Simulation summary

We ran HSE06 on ZrRu2Sn [Fm-3m] (+0.5% biaxial strain in the (001) plane) (remark: doubtful) and found that its computed band-gap energy is 0.42 eV.